First-principles data

| Formula | Symmetry | Case | Functional | Result |
|---|---|---|---|---|
| Rb6TiCrO7 | Pc | - | r²SCAN | max. atomic spin moment m_s 1.820 Bohr magnetons |
| W₂MoO₉ | P3̄m1, No. 164 | +3% biaxial strain in the (0001) plane | GGA-PBE | lattice parameter a 5.578 Å; c-axis lattice parameter 6.407 Å; density 5.844 g cm⁻³; ⟨d_NN⟩ 1.931 Å; minimum distance from W to its nearest neighbors 1.934 Å; longest W bond length in the first coordination shell 1.934 Å |
| ordered SnS₁.₅Se₀.₅ | P3m1, No. 156 | +1% biaxial strain in the (0001) plane, other dimensions held | PBE+D3(BJ) | ⟨d_NN⟩ 2.623 Å; minimum distance from Sn to its nearest neighbors 2.603 Å; longest Sn bond length in the first coordination shell 2.699 Å |
| ordered Ge₀.₅Si₂.₅N₄ | Pm, No. 6 | -0.75% biaxial strain in the (100) plane | LDA | longest Ge bond length in the first coordination shell 1.822 Å; lattice strain perpendicular to the (100) planes 0.590 % |
| ordered MoS₁.₇₅Se₀.₂₅ | Cm, No. 8 | +1% uniaxial strain along [010] | r²SCAN+D3(BJ) | longest S bond length in the first coordination shell 2.410 Å; mean strain normal to the load axis -0.192 % |
| ordered WSe₁.₅Te₀.₅ | P3m1, No. 156 | - | GW (G0W0 from PBEsol) | theoretical VBM–CBM gap 1.20 eV |
| ordered Sc₀.₆Al₀.₄N | C2/m, No. 12 | -3% biaxial strain in the (100) plane | r²SCAN | atomic volume 9.8 Å^3/atom |
| ordered In₀.₄Al₀.₆P₀.₂As₀.₈ | Cm, No. 8 | - | GGA-PBE | E_f -0.39 eV atom⁻¹ |